First-principles data

When PtGeSe in Pca21 is calculated with r²SCAN, the mass per unit volume is 10.33 g/cm^3 and the crystal binding energy relative to isolated atoms is 4.65 eV/atom. In experiments on it, the density is 10.57 g/cm³ (X-ray density). We ran r²SCAN on Rh9H in I4/mmm and found that its V/N is 12.6 Å^3/atom. We ran LDA on Cu2Sb-type MnAlGe in P4/nmm and found that its net magnetization is 0.53 μB per atom. In experiments on it, the saturation moment per atom is 0.567 μB (Cu2Sb type, spontaneous moment). We ran HSE06 on Ba2BiAt in R-3m and found that its computed VBM–CBM gap is 1.44 eV. When KNaCaCl4 in Imma is calculated with r²SCAN+rVV10, the ΔE_f is -2.42 eV/atom. When RhPb2 in Fddd is calculated with r²SCAN, the ΔE_f is -0.09 eV/atom. We ran r²SCAN+U on CdFe2O4 (cadmium ferrite) in R3m and found that its net magnetization is 0.71 μB per atom. When Heusler Fe2TiSn is calculated with GGA-PBE, the computed VBM–CBM gap is 0.00 eV. We ran vdW-DF3-opt2 on ScHI in R-3m and found that its exfoliation energy per unit area is 17.9 meV/Å², its monolayer ionization potential is 3.51 eV, its total magnetic moment per area of an isolated single layer is 0 μB per nm², its computed ΔE_g (free-standing 1L − bulk) is 0.00 eV and its vacuum-level shift from one side of a freestanding layer to the other is 0.00 eV. We ran GGA-PBE on Hf6NiPd2 in I4/mcm and found that its compression modulus is 135 GPa. We ran r²SCAN linear response, Monte Carlo on Cs3Mn2Fe4As6 in Immm (transition: Néel) and found that its Néel temperature from linear-response theory is 536 K. When Pb2CrOsO6 in R-3 is calculated with r²SCAN+rVV10, the V/N is 12.0 Å^3/atom.